compound  symmetry  system  theory  result
N6 Ti1 Y5  C2/m, monoclinic  point defect P(N) (site 1 of 2), substitution level 1/18  DFT-r2SCAN  electronic density of states near the Fermi level (within about 0.4 eV) 0.172 states/eV per atom
Al1 Au2 Cu1 Te4  I-42m, tetragonal  -  PBEsol+D3  electronic density of states near the Fermi level (within about 0.4 eV) 0.506 states/eV per atom
YAg8Al4  C2/m  Tl substituting for Al, 1 in 8  DFT-r2SCAN  electronic density of states near the Fermi level (within about 0.4 eV) 0.319 states/eV per atom
Pd4 Sb4 Zr3  P1, triclinic  -  DFT-r2SCAN  electronic density of states near the Fermi level (within about 0.4 eV) 0.311 states/eV per atom
As3 Sb1 Te4 Y8  R-3m, rhombohedral  -  LDA (VWN)  electronic density of states near the Fermi level (within about 0.4 eV) 0.386 states/eV per atom
Ga1 Mg1 Pd5  P4/mmm, tetragonal  -  rev-vdW-DF2  electronic density of states near the Fermi level (within about 0.4 eV) 0.733 states/eV per atom
Sc2AlSi2  P4/mbm  neutral B interstitial, 30-atom cell  DFT-r2SCAN  electronic density of states near the Fermi level (within about 0.4 eV) 0.359 states/eV per atom
La4 Pt1 S2 Se1  P2/m, monoclinic  neutral point defect v(La) (next to 1 Pt, 3 S and 2 Se), supercell of 32 atoms  GAM  electronic density of states near the Fermi level (within about 0.4 eV) 1.240 states/eV per atom
Pd3AuTe8  C2/m  neutral Te vacancy (site 3 of 3), 36-atom cell  r2SCAN+rVV10  electronic density of states near the Fermi level (within about 0.4 eV) 0.480 states/eV per atom
As1 Nb4 Ni1  P4/mcc, tetragonal  neutral point defect As(Ni), supercell of 24 atoms  HSE12  electronic density of states near the Fermi level (within about 0.4 eV) 0.501 states/eV per atom
Mo3 W4  C2/m, monoclinic  -  DFT-PBEsol  electronic density of states near the Fermi level (within about 0.4 eV) 0.547 states/eV per atom
Ca2 Pd3 Pt1 Si4  P-4m2, tetragonal  neutral point defect Ca(Pd) (4-fold site), supercell of 40 atoms  DFT-PBEsol  electronic density of states near the Fermi level (within about 0.4 eV) 0.427 states/eV per atom
S1 Se3 Sn1 Ta1  P3m1, trigonal  neutral point defect Sn(S), supercell of 24 atoms  r2SCAN+D3(BJ)  electronic density of states near the Fermi level (within about 0.4 eV) 0.334 states/eV per atom
Fe1 P2 Ru1  Pmc2_1, orthorhombic  -  optB86b-vdW  electronic density of states near the Fermi level (within about 0.4 eV) 0.486 states/eV per atom; spin polarization around the Fermi energy -9.64 %; largest local spin magnetic moment μ_spin 0.153 Bohr magnetons
Ni1 Ru5  R32, rhombohedral  -  DFT-PBEsol  electronic density of states near the Fermi level (within about 0.4 eV) 0.974 states/eV per atom
CaYSe2  P4/mmm  -  DFT-HSE06  electronic density of states near the Fermi level (within about 0.4 eV) 0.259 states/eV per atom